Computed values

monoclinic MgSn<sub>3</sub>PbSe<sub>5</sub> [Cm] was studied in PBEsol, where its excess enthalpy over a mechanical mixture of C2/m MgPb<sub>4</sub>Se<sub>5</sub> and C2/m MgSn<sub>4</sub>Se<sub>5</sub> equals 2.221 meV atom⁻¹.